DFT results

* AgCuCdSnSe₄ in I4̄, neutral selenium vacancy defect, Se-rich: r2SCAN+rVV10 formation energy 1.74 eV
* Li₃Rh₂Zn₄ in P3̄m1, neutral lithium vacancy defect, Li-rich: r2SCAN formation energy 1.09 eV